DFT results

α-cristobalite SiO2(101) with 4.9 single silanols per nm², band of the Si-O stretch of OH bonded to Si (mixed with the motion of the slab's own bonds; the lower in wavenumber of 2 such; 2 modes per cell) at the reacting site after the step O-H* + Si(nPr)(OMe)3 → O-Si(nPr)(OMe)2* + MeOH, 1.6 nm² cell / rev-vdW-DF2 (remark: the product may have lower forms) / d_avg of the bonds involved in the stretching mode 1.644 Å